Computed values

At the r²SCAN + dilute-defect thermodynamics level, HfSi2 (Cmcm) (0.2 at.% excess Si) (remark: this method missed its lab check on diffusion in compounds; a lower path may exist) shows an apparent activation energy for a-axis diffusion by the Hf vacancy mechanism at 300 °C, vacancy formation plus migration of 5.73 eV, a Q_eff ∥ a (300 °C, Si antisite-vacancy pair, formation + migration) of 4.09 eV, an effective E_a of diffusion by the divacancy mechanism at 300 °C, a direction, sum of formation and migration energies of 3.72 eV and an effective diffusion activation energy E_a at 300 °C, Hf self-interstitial mechanism, a direction, sum of formation and migration energies of 8.26 eV.
At the r²SCAN + dilute-defect thermodynamics level, HfSi (#62) (Hf-rich by 0.2 at.%) (remark: this method missed its lab check on diffusion in compounds; a lower path may exist) shows an E_a,eff for V_Hf-mediated diffusion along [001] at 300 °C (formation + migration) of 8.40 eV, a Q_eff ∥ c (300 °C, Si antisite-vacancy pair, formation + migration) of 14.67 eV, a Q_eff for c-axis diffusion via divacancies at 300 °C, E_f + E_m of 6.10 eV and an effective diffusion activation energy, interstitial Hf, c direction, 300 °C, including formation and migration contributions of 7.74 eV.